Compound	System	Theory	Remark	Barrier to copper migration by an interstitial or interstitialcy mechanism along [21̄1̄0] [eV]	Barrier to copper migration by an interstitial or interstitialcy mechanism along [011̄0] [eV]
Cu diffusion along the coincidence interface of Ru(0001) with Ti(0001)	16:13 lattice match, 13.9° rotation, strains of 2.2% and 2.2% in Ti	PBEsol	the same calculation in r2SCAN missed its lab check; an idealized interface; metastable, as the host can rebuild around the defect	1.49	1.49